First-principles data

formula	system	functional	remark	ruthenium 3d5/2 core-electron binding energy shift (ΔCEBE) from the same level in the substrate [eV]
bare RuAl(110)	surface Ru atom (bonded to 6 Al and 4 Ru, and to Cl of the adsorbate; 0.1 Å above the adsorbate-free surface's top heavy atom; one of 3 alike) beside reacted GaCl3 (split into ClGa (on Ru) and 2 × Cl (on Al and Ru)), coverage 1.00 per nm²	PBEsol ΔSCF on r²SCAN+rVV10 geometries	its lab check passed, but had no case like this; other products may be lower	-0.01